First-principles data

r2SCAN with a full core hole run on a-In–Ga–Zn–O with cation ratio In:Ga:Zn = 10:1:1, O atom (neighbours In at 2.05 Å (which has 4 O), Zn at 2.08 Å (5 O), In at 2.20 Å (6 O), In at 2.26 Å (6 O); 1.77 Å from the defect) at an O vacancy (charge +2; the missing O was bonded to 4 In; nearest metals In at 2.0 Å, In at 2.2 Å, In at 2.3 Å, In at 2.3 Å and Ga at 3.4 Å), 1 eV smearing, energy calibration from the experimental ZnO peak position (remark: not checked against measurements; a learned potential made the glass) finished: O K-edge absorption cross section at the 1st of 4 peaks = 0.91 Mb, maximum cross-section σ_max of O K-edge absorption peak 2 of 4 = 0.88 Mb, photoabsorption cross-section σ at the 3rd of 4 O K-edge peaks = 0.30 Mb, O K-edge XAS intensity at the top of peak 4 of 4 (as a cross section) = 0.37 Mb
ωB97X-D3(BJ) run on product complex of the gas-phase reaction Hf(N(CH3)2)4 + C6H5OH → Hf(OC6H5)(N(CH3)2)3 + HN(CH3)2, singlet; second reactant: a molecular model of a phenolic hydroxyl; surface modeled: an oxidised carbon mask, or a resist finished: r(Hf–N) of the scissile bond = 2.49 angstrom, Hf–N Mayer BO (bond cleaved in the reaction) = 0.29, r(H–O) of the scissile bond = 2.78 angstrom, H–O Mayer BO (bond cleaved in the reaction) = 0.00, d(Hf–O) for the bond formed by the reaction = 2.02 angstrom, Mayer bond order of the new Hf–O bond made by the reaction = 0.87
r2SCAN meta-GGA run on hexagonal Ti3SiC2 (space group P63/mmc), O diffusing interstitially, at the energy minimum O displaces one C atom and sits on its lattice site (remark: not checked against measurements; the lowest interstitial has a host atom off its site, which may take a high barrier to reach; reaching this path from the most stable site may cost more) finished: Em (3D diffusion, without ZPE) = 5.29 eV, ZPE-corrected migration barrier for 3D diffusion = 5.29 eV
HSE06 on r2SCAN geometries run on a-GaZnO (Ga:Zn = 1:2), O atom (bonded to 1 Ga and 3 Zn; 3.88 Å from the defect) at an O vacancy holding two H (charge +2; as one H on metal and a hydroxyl; the missing O was bonded to 2 Ga and 1 Zn; nearest metals Ga at 1.9 Å, Ga at 1.9 Å, Ga at 2.9 Å, Zn at 3.0 Å and Zn at 3.3 Å) (remark: such values missed their lab check; a learned potential made the glass) finished: NQCC C_Q for ¹⁷O = 2.22 MHz
HSE06 ΔSCF run on HfO2 on InGa3Zn2O8 (both amorphous), Hf atom (bonded to 6 O at 2.04 to 2.22 Å; 5.2 Å from the defect's centre; at the interface) at an O vacancy with added N (charge +4; spin moment 1 μB; at the interface) in a stack (remark: atoms' shifts narrowly missed their lab check; one small model of the interface; the mean of any spin-split line; includes a wider rearrangement of the stack; atoms move off their sites; the frozen core made Hf's shifts 21% too large in test molecules) finished: Hf 4f core-electron binding energy shift (ΔCEBE), zeroed at the interior average of the amorphous HfO2 film without the defect = 0.49 eV
r2SCAN on HSE06 geometries run on beta-Ga2O3 (space group C2/m), Ge_{Ga}-Mg_{Ga} associate, charge +1, spin 1/2, on the Ga site with 4 O at a mean 1.84 Å and the Ga site with 6 O at a mean 2.00 Å, about C1 symmetry, nucleus: O with 2 Ga at 1.90 Å and 1 Mg at 2.10 Å, with the most spin finished: eQV_zz/h at the ¹⁷O nucleus = -5.56 MHz, Voronoi spin population of the atom = 0.512 electrons
HSE06 hybrid DFT run on 4H-SiC (space group P63mc), Be on Si's site next to P on Si's site, 4H polytype, charge 0, spin 1/2, on the hexagonal site of Si and the quasi-cubic site of Si, about C1 symmetry, nucleus: Si with 4 C at 1.86 to 1.90 Å, 1.86 Å from the atom with the most spin, the 2nd highest in isotropic coupling's size of 3 such (remark: the isotropic part lacks core polarization) finished: Fermi-contact hyperfine coupling a for silicon-29 = 25.9 MHz, b(²⁹Si) (A∥ = a + 2b) = 0.87 MHz
HSE06 at r2SCAN's lattice run on HfO2 (space group Pca21), Sc on Hf's site next to interstitial H, charge -2, C1 symmetry, local vibrational mode: the 2nd highest of 3 finished: harmonic wavenumber ν̃ = 1375 cm^-1
LAK on r2SCAN geometries run on amorphous In-Ga oxide (In:Ga = 1:2), Ga atom (bonded to 5 O; 3.94 Å from the defect) at an O vacancy (charge 0; the missing O was bonded to 3 Ga; nearest metals Ga at 1.6 Å, Ga at 2.0 Å, Ga at 2.1 Å, In at 3.3 Å and Ga at 3.4 Å) (remark: such values missed their lab check; a learned potential made the glass; includes a lasting rearrangement of the glass) finished: ⁷¹Ga quadrupolar coupling constant C_Q = -23.9 MHz
HSE06 hybrid DFT run on zircon-type HfSiO4, Al_{Si}-F_{O} associate, charge -1, spin 1/2, about Cs symmetry, nucleus: Si with 4 O at 1.60 to 1.63 Å, 3.64 Å from the atom with the most spin, mean of 2 alike (remark: this charge is never the stable one; the isotropic part lacks core polarization) finished: Fermi-contact hyperfine coupling a for silicon-29 = -0.77 MHz, b(²⁹Si) (A∥ = a + 2b) = -1.00 MHz
r2SCAN+rVV10 run on bare aluminum (111) facet, etch step CF4(g) → CF2 (on 1 Al) + 2 F (each on 1 Al) (CF4 breaking its C-F bond), A = 1.10 nm² per surface cell (remark: not checked against measurements) finished: adsorption energy before reaction (negative if bound) = -0.16 eV, reaction energy from the separated reactants to the product = -1.81 eV
r2SCAN+rVV10 run on amorphous SiO2 slab bearing 4.1 OH per square nanometer of surface, band of the O-C stretch of CH3 bonded to O (mixed with the Si-O stretch of O bonded to C and Si; 3 modes per cell) at the reacting site after the step O-H* + Si(nPr)(OMe)3 → O-Si(OMe)3* + C3H8, A_cell = 1.5 nm² (remark: one small patch, and a learned potential made the glass; the product may have lower forms) finished: average bond length for the stretching mode = 1.435 angstrom, Cartesian force constant of the bonded pair projected onto the bond axis = 19.7 eV/Å², fraction of the band's vibrational character from the assigned motion = 58 %
r2SCAN+rVV10//rev-vdW-DF2 run on MoF5(ads) → MoF4(ads) + F(ads) on Si-terminated Mo3Si(110) at an F precoverage of 14.8 nm⁻², lateral cell area: 1.35 nm² (remark: the same calculation in rev-vdW-DF2 missed its lab check on clean surfaces' barriers; the layer has a lower arrangement that the search missed; the surface itself rearranges; the layer rearranges into a higher form than its reference, and a lower one may exist; may include a further rebuilding of the surface; only an estimate, as no saddle converged) finished: transition-state energy relative to the gas-phase reactant = 0.29 eV
r2SCAN-D4/SMD//B3LYP-D4 with no outer waters run on reaction of [Ge(C2H3O2)(OH)5]²⁻ with C2H4O2 in water to give [Ge(C2H3O2)2(OH)4]²⁻ and H2O, ligand, in any protonation state: acetate (remark: not checked against measurements, and ωB97M-V/SMD's mean absolute error on binding constants is 9.3 log units) finished: decadic logarithm of Keq at 25 °C = 4.1
harmonic transition-state theory on rev-vdW-DF2 run on reaction MoH2Cp2* → MoH2(cyclo[CCHCHCHCH])(Cp)* + H* on Mo(321) precovered with 10.8 NH per nm², lateral cell area: 1.67 nm² (remark: this method missed its lab check on clean surfaces' barriers; a pose with a barely broken bond is lower; an adsorbed state may be short-lived; may be too fast, as any rise to the separated fragments isn't counted) finished: log10 of the forward rate coefficient in s⁻¹ at 200 °C = 4.5, log10 of the forward rate coefficient in s⁻¹ at 300 °C = 5.7, log10 of the forward rate coefficient in s⁻¹ at 400 °C = 6.6
HSE06 hybrid DFT run on rutile SnO2, Al_{Sn}-Al_{Sn} associate, charge -1, spin 1/2, about Cs symmetry, nucleus: O with 1 Al at 1.97 Å and 2 Sn at 2.07 to 2.08 Å, 2.79 Å from the atom with the most spin, mean of 2 alike finished: integrated p spin density inside the atomic PAW sphere = 0.019 electrons
r2SCAN+rVV10 run on EtOH adsorbed on GaN(10-10), with one OH on each top Ga and one H on each top N, 1.01 intact molecules per nm² (remark: not checked against measurements) finished: adsorption energy (negative if bound) = -0.81 eV
ωB97X-D3(BJ) run on SiH(CH2CH3)(CH3)2 + Zn(C2H5)2 → SiH(CH2CH3)2(CH3) + Zn(C2H5)(CH3) ligand-exchange transition state in the gas phase, on the singlet potential energy surface finished: incipient Zn–C bond distance = 2.23 angstrom, Zn–C Mayer bond order (forming bond) = 0.43
RPBE//rev-vdW-DF2 run on dissociation of adsorbed (CH3)2NNH2 to adsorbed N(CH3)2 and NH2 on the Ir(111) surface with CO preadsorbed at a coverage of 7.8 nm⁻², lateral cell area: 1.03 nm² (remark: the layer rearranges into a higher form than its reference, and a lower one may exist; any barrier to entering the layer is left out) finished: transition-state energy relative to the gas-phase reactant = 1.95 eV
r2SCAN meta-GGA run on Mg substituting for Ti at the (113) twin boundary in C54 TiSi2, 1.4 solute atoms per nm², with a the shortest axis and c the longest (remark: not checked against measurements) finished: segregation energy at the most favourable site relative to the corresponding bulk TiSi2 site, negative if bound = -1.37 eV
r2SCAN on HSE06 geometries run on monoclinic ZrO2 (space group P21/c), F on O's site next to Mg on Zr's site, charge 0, spin 1/2, on the O site with 3 Zr at a mean 2.09 Å, about C1 symmetry (remark: this charge is never the stable one) finished: total spin population on the F atoms = 0.00 electrons, total spin population on the Mg atoms = 0.00 electrons, total spin population on the O atoms = 1.04 electrons, total spin population on the Zr atoms = -0.04 electrons
RPBE//rev-vdW-DF2 run on the reaction ZrCpCl3* + AlCl2* → ZrCpCl2* + AlCl3* on Al-terminated D023-ZrAl3(110) (remark: this method puts whole depositions too far uphill) finished: surface reaction energy ΔE, each adsorbate in its own cell = -0.57 eV
HSE06 hybrid DFT run on zinc-blende GaP, O_{P}-Vac_{Ga} associate, charge 0, spin 1, about C3v symmetry, nucleus: O with 3 Ga at 1.99 Å, part of the defect, 4.25 Å from the atom with the most spin finished: ¹⁷O HFC principal value Aii (lowest in magnitude) = 0.84 MHz, principal component of A(¹⁷O) with the second-largest magnitude = 0.84 MHz, largest-magnitude principal value of the ¹⁷O hyperfine tensor = 0.87 MHz, core-polarization contribution to the ¹⁷O isotropic hyperfine coupling constant = 0.13 MHz
RPBE on rescaled r2SCAN geometries run on TaSi2 (space group P6222), free-standing 0.97 nm diameter [10-10] nanowire, 42 atoms per repeat, as Ta14Si28, 300 K, current along the wire (remark: not checked against measurements; partly reconstructed from the ideal cut) finished: ballistic conductance G with a rigid -0.2 eV shift of the Fermi level = 3.16 G₀, ballistic conductance G with a rigid -0.1 eV shift of the Fermi level = 2.37 G₀, ballistic conductance G with a rigid +0.1 eV shift of the Fermi level = 2.98 G₀, ballistic conductance G with a rigid +0.2 eV shift of the Fermi level = 2.62 G₀
PBEsol on r2SCAN geometries run on junction of amorphous HfO2 and amorphous SiO2 between TiN(001) slabs with its oxygen content raised by 1.7 atoms per square nanometer, F on O's site (2.1 Å into the amorphous HfO2 from the electrode's outer plane; nearest its centre are F at 0.0 Å, Hf at 2.0 Å and Hf at 2.2 Å) in a stack (remark: atoms' shifts narrowly missed their lab check; one small model of the interface; the stack has a lower, rebuilt form) finished: defect-induced initial-state N 1s binding-energy shift averaged over 2 atoms 2.9 Å from the defect center = 0.07 eV, defect-induced initial-state N 1s core-level shift for one atom 3.1 Å from the defect center = 0.04 eV, defect-induced initial-state O 1s core-level shift for one atom 3.1 Å from the defect center = 0.07 eV, defect-induced initial-state O 1s core-level shift for one atom 3.2 Å from the defect center = 0.15 eV, defect-induced initial-state N 1s core-level shift for one atom 3.2 Å from the defect center = 0.04 eV, defect-induced initial-state O 1s core-level shift for one atom 3.3 Å from the defect center = 0.05 eV
HSE06 hybrid DFT run on rock-salt MgO, Cu_{Mg}, net magnetization 2 μB (q = +1), 1 μB (q = 0) (remark: such barriers missed their lab check, and real ones can be far lower) finished: classical hole trapping barrier from configuration-coordinate potential energy curves, defect charge 0 before capture = 0.02 eV, non-radiative hole-capture barrier by Marcus theory, starting from charge state 0 = 0.01 eV
ωB97M-V/SMD//B3LYP-D4 with no outer waters run on aqueous [Ru(NO3)2(H2O)4], octahedral, singlet, ligand bound by 2 O; ligand, in any protonation state: nitrate finished: Ru–ligand Wiberg bond order (O donor) = 0.34, Ru–Ow Wiberg bond index (min) = 0.28, largest Ru–water Wiberg bond order = 0.30
LAK on r2SCAN geometries run on a-In–Ga–Zn–O with cation ratio In:Ga:Zn = 4:1:1, O atom (bonded to 3 Ga; to 1 In and 3 Ga without the defect; 2.68 Å from the defect) at interstitial H (charge -1; as a hydroxyl; nearest metals In at 2.6 Å, In at 2.7 Å, In at 2.7 Å, In at 2.7 Å and In at 2.7 Å) (remark: such values missed their lab check; a learned potential made the glass; the structure isn't a minimum in HSE06; it may ionize in a larger cell; metals trap two of the electrons, and in HSE06 such forms are almost never as stable as charge +1) finished: NQCC C_Q for ¹⁷O = 4.07 MHz
HSE06 hybrid DFT run on regular Zr-O bond near the interface of the (100) face of orthorhombic Hf0.5Zr0.5O2 on amorphous SiO2, 0.6 Å into the orthorhombic Hf0.5Zr0.5O2 from interface 1, total charge 0, reaction: Zr-O + H2 → Zr-H + H-O (remark: one path at one site in one model; not checked against measurements) finished: activation energy of the forward reaction = 1.54 eV, reverse activation energy = 0.87 eV, reaction energy, ΔE = 0.67 eV
r2SCAN+rVV10 run on EtSH adsorbed on TiN(111), with a full layer of F in the places of the next N, coverage 1.08 per nm², intact (remark: not checked against measurements; an idealized termination) finished: adsorption energy (negative if bound) = -0.30 eV
r2SCAN ΔSCF on r2SCAN+rVV10 geometries run on bare CoSi2(111), ending in a Si-Co-Si trilayer, Ni atom (bonded to 6 C, and to Si and Co of the surface) of intact adsorbed NiCp2, coverage 0.91 per nm² (remark: its lab check passed, but had no case like this; partly dissociated, with a bond stretched by over 18%; its calibration, in a metal, may not carry over; less sure for a transition metal in a compound) finished: Ni 2p3/2 core-level binding energy relative to EF (calibrated against one experimental peak) = 852.94 eV
r2SCAN meta-GGA run on luzonite Ga0.75Al0.25As (space group P-43m), C_{Al}, ordered alloy finished: distance between C and its nearest neighbor As in the +1 charge state = 2.10 angstrom, C off-site displacement, q = +1 = 0.02 angstrom, distance between C and its nearest neighbor As in the 0 charge state = 2.14 angstrom, C off-site displacement, q = 0 = 0.01 angstrom, distance between C and its nearest neighbor As in the -1 charge state = 1.98 angstrom, C off-site displacement, q = -1 = 1.06 angstrom